Crystal	Symmetry	System	Method	Remark	Result	expt.
TaNbCN	I-4m2	-	rev-vdW-DF2	-	density of states within about 0.4 eV of the Fermi energy 0.402 states/eV per atom	-
CdHgZnS3	Cm	(010) surface, 4.1 Å film	PBE+D3	doubtful: it includes the strain energy of another functional's geometry	surface energy per unit area 0.52 J/m2	-
B1 ZrN	-	-	DFT (LDA)	-	density of states within about 0.4 eV of the Fermi energy 0.337 states/eV per atom	-
SiO$_{2}$	Pna2$_{1}$	(100) surface plane, slab thickness = 5.1 Å	HSE06@PBE	-	ionisation energy 9.77 eV	SiO2 (amorphous): ionisation energy = 9.4 eV